Crystal & Symmetry & Case & Theory & Remark & Surface energy per unit area [J/m²] \\
\hline
CsGeBr$_{2}$Cl & Cm & (010) slab, t$_{film}$ = 16.0 Å & rSCAN & doubtful: it includes the strain energy of another functional's geometry & 0.09 \\
Au$_{3}$CuSn$_{4}$ & C2/m & (100) slab, t$_{film}$ = 10.8 Å & PBEsol & - & 1.01 \\